ZrSn2Se5S, 2D slab by DFT-PBE (remark: doubtful: it includes the strain energy of another functional's geometry) → ΔE_mix vs. isostructural 2D ZrSn2S6 and 2D ZrSn2Se6 -12.05 meV atom⁻¹